Calculated properties

HSEsol predicts that Pb substituting for Si in LaRh6Si3Sb (P-6m2) (1 in 9) has a DOS within ~0.4 eV of E$_{F}$ of 0.289 states/eV per atom.

r²SCAN+rVV10 predicts that Hf$_{4}$Ti$_{3}$CN$_{6}$ (R3m, #160) has a DOS within ~0.4 eV of E$_{F}$ of 0.335 states/eV per atom.

DFT-PBEsol gives neutral carbon on the molybdenum site (C$_\text{Mo}$) (site 1 of 2) in TiMoSiC$_{3}$ (P3m1, #156) (pure-element reservoirs, 48-atom supercell) an energy of formation of 1.2 eV.

MACE-MPA-0 (machine-learned potential) predicts that Mg8Ni5PdCu2 (P2/m) has an aggregate shear-wave velocity V$_{S}$ of 2.537 km s⁻¹ and an elastic-constant Debye temperature T$_{D}$ of 344.4 K.

DFT (r2SCAN) predicts that RbLiZnTeS (C2221) has an electron band mass of 0.24 m₀.

rSCAN gives dittmarite-type KH$_{2}$MnPO$_{5}$ (100) (t$_{film}$ = 11.3 Å) (remark: not the ground state) a maximum spin magnetic moment on a single atom of 4.561 μB.

DFT-PBEsol gives a neutral Co vacancy in Co4SnSb12 (Im-3) (34-atom cell, from the pure elements) (remark: doubtful) an energy of formation of 1.6 eV.

WC gives ordered Sn$_{0.75}$Si$_{0.75}$Ge$_{0.5}$C (Cm, #8) a computed E$_{g}$ of 0.0 eV.